Computed values

PBEsol predicts that IrCu₂ (P3̄m1) has an elastic-constant Debye temperature TD of 377.2 K.

PBEsol gives MgCdZn₃Te₅ (R3m) an elastic-constant Debye temperature TD of 194.9 K.

PBEsol gives Li₅VO₅ (C2/m) an elastic-constant Debye temperature TD of 796.1 K.

PET-OMat-S (machine-learned potential) predicts that Ir₃RhCu (Cm) has an elastic-constant Debye temperature TD of 374.8 K.

LDA predicts that Na₂AsPS₄ (P1) has an elastic-constant Debye temperature TD of 235.9 K.

r2SCAN gives Pd₂SSe (P4̄m2) an elastic-constant Debye temperature TD of 199.1 K.

PBEsol predicts that Cs₂KRbSe₂ (P4̄m2) has an elastic-constant Debye temperature TD of 118.8 K.

PBEsol predicts that Sc₂AgP₂O (C2/m) has an elastic-constant Debye temperature TD of 396.4 K.

SevenNet-l3i5 (machine-learned potential) predicts that Fe₃RuPt₈ (C2/m) (remark: not the ground state; doubtful: it relaxed to a cell whose proportions differ from the given one's by over 8%) has an elastic-constant Debye temperature TD of 262.0 K.

PBEsol predicts that HfPdGeSi (Pmn2₁) has an elastic-constant Debye temperature TD of 252.6 K.

PBEsol gives YCuSe2 (C2/m) an elastic-constant Debye temperature TD of 256.5 K and a directionally averaged hole effective mass (harmonic mean) of 0.336 m_0.

PBEsol gives TiVMoCo (F4̄3m) an elastic-constant Debye temperature TD of 498.1 K.

PBEsol gives In5P2As2Sb (Imm2) an elastic-constant Debye temperature TD of 245.5 K.

HSE06 gives molybdenum diphosphide (C2/m) an elastic-constant Debye temperature TD of 642.8 K.

SOGGA gives Ba₃CdO₄ (Cmmm) an elastic-constant Debye temperature TD of 251.5 K.

PBEsol gives CsRbK2S2 (P4mm) an elastic-constant Debye temperature TD of 157.5 K.

PBEsol gives LaLu₄AgS₈ (R3m) an elastic-constant Debye temperature TD of 208.8 K.

GAM gives RbAgS (P6₃/mmc) an elastic-constant Debye temperature TD of 206.1 K.

HISS+SOC predicts that Cd₃HgZn₂Te₆ (P3m1) has an elastic-constant Debye temperature TD of 182.9 K.

HSE06 gives Sn₂AlTaO₆ (R3̄) an elastic-constant Debye temperature TD of 491.7 K.

PBEsol gives tantalum pentoxide (Cmmm) (under 3 GPa) an elastic-constant Debye temperature TD of 425.7 K.

PBEsol predicts that SrPd₂In (R3̄m) has an elastic-constant Debye temperature TD of 219.4 K.

PBEsol predicts that SrMgAsO₄F (C2/c) has an elastic-constant Debye temperature TD of 408.2 K.

PBEsol predicts that Mg₆ZnS₂Se₅ (R3m) has an elastic-constant Debye temperature TD of 265.1 K.

PBEsol gives CaNbNO₂ (P4mm) an elastic-constant Debye temperature TD of 449.7 K.

PBEsol gives Zn₄SeSPo₂ (I4̄) an elastic-constant Debye temperature TD of 218.9 K.

PBEsol predicts that PtCdAg₂ (P4mm) has an elastic-constant Debye temperature TD of 238.6 K.

LDA gives InScO₂ (R3̄m) an elastic-constant Debye temperature TD of 399.7 K.

PBEsol gives BaSrCa₂Si₂ (Pmn2₁) an elastic-constant Debye temperature TD of 273.1 K.

N12 gives Zn2Hg2SeTe3 (Pmm2) an elastic-constant Debye temperature TD of 175.8 K.

PBEsol predicts that W2AuPd3 (Pmm2) has an elastic-constant Debye temperature TD of 356.7 K.

PBEsol gives AgTlSe2 (R-3m) an elastic-constant Debye temperature TD of 187.8 K.